Computed values

trilayer nickelate La₄Ni₃O₈ was studied in r²SCAN+U, where its O vacancy formation energy E_vac at the surface equals 3.98 eV.
HoCuO2 [R-3m] was studied in r²SCAN, where its incompressibility equals 135 GPa.
Ta3V6Hg2B16 [Immm] was studied in r²SCAN, where its formation enthalpy equals -0.63 eV atom⁻¹.
Within r²SCAN, LaPt [Pnma, No. 62] is found to have a crystal density of 10.97 g cm⁻³, an energy relative to competing phases of -72 meV/atom, an E_coh of 6.07 eV atom⁻¹ and a DOS(EF) of 0.68 per eV per atom.
Mn₂Co₃Al [Cmmm, No. 65] was studied in r²SCAN, where its average formation energy E_f for a vacancy set equals 1.70 eV.
Nd₂Ni₂Al [Immm, No. 71] was studied in r²SCAN (remark: 4f levels left out), where its theoretical band gap Eg equals 0.00 eV.
PdSe [P4₂/mbc, No. 135] was studied in r²SCAN, where its formation enthalpy equals -0.39 eV atom⁻¹.
Ni₂Po [P3̄m1, No. 164] was studied in r²SCAN, where its total magnetic moment per atom equals 0.02 μB/atom.
Ba6Mg19Al4 [Immm] was studied in r²SCAN, where its average volume per atom equals 28.4 Å³ per atom.
Within r²SCAN, Ba₇Nb₂₈O₄₃ [P2/m, No. 10] is found to have an incompressibility of 198 GPa.
Within r²SCAN+rVV10, a (011̄3)-oriented surface of VSb₂I₂ [P3̄m1, No. 164] is found to have a specific surface energy of 0.46 J m⁻².
Within HSE, Sr₁₂BiTa₇O₃₂ [P1, No. 1] is found to have a theoretical smallest valence-to-conduction band separation at the same k-point of 3.69 eV, a bandgap calculated with spin–orbit coupling (SOC) of 3.71 eV, a crystal density of 6.22 g cm⁻³ and an energy relative to competing phases of 41 meV/atom.
Within r²SCAN+rVV10, LiMg₄SbTe₃ [R3m, No. 160] is found to have an incompressibility of 37 GPa.
Within r²SCAN, Zr3GaBiN2 [Imm2] is found to have a total magnetic moment per atom of 0.00 μB/atom.
NbMoAs₂S₄ [P2₁/c, No. 14] was studied in GGA-PBEsol, where its crystal density equals 5.19 g cm⁻³, its energy relative to competing phases equals 42 meV/atom and its DOS(EF) equals 0.34 per eV per atom.
Within r²SCAN, Pt₅SnSb [P4/mmm, No. 123] is found to have an average volume per atom of 17.6 Å³ per atom.